Calculated properties

[HSE06] Ba₂HfO₄ (I4/mmm): computed energy gap = 4.9 eV
[r²SCAN] Ti₆RuAs (Pm-3): computed energy gap = 0.0 eV
[optB88-vdW] Pb₂IBr₂Cl (Pmc2₁): computed energy gap = 2.4 eV
[HSE06] Li₂ZnSnTe₄ (I-4): computed energy gap = 1.8 eV